Simulation summary

## triclinic PdCrF6 [P-1, triclinic]
r2SCAN+U results
bandgap pressure coefficient α_P: 2.8 meV/GPa
calculated bandgap volume deformation potential α_V: -0.14 eV
calculated direct band gap deformation potential ∂E_g,dir/∂ln V: -0.41 eV
fractional change in magnetic moment per fractional change in volume: 0.02
modulus of hydrostatic compression: 47.7 GPa

## UHTe2 [R3m]
r2SCAN+rVV10 results
net magnetization: 0.00 μB/atom